Calculated properties

DFT (r2SCAN) predicts that monoclinic SrBi2IrO6 in P21/c has an electric field gradient Vzz at Ir of -21.8 ×10²¹ V/m², a η of the EFG at Ir of 0.20, a size of the Ir NMR quadrupolar coupling CQ of 430 MHz and a highest nuclear quadrupole resonance frequency of iridium of 216 MHz.
r²SCAN with spin–orbit coupling predicts that tetragonal Ni2Rh4Sn2B in I4/mmm has a Ni orbital magnetic moment (spin quantization axis along a) of 0.017 μ_B.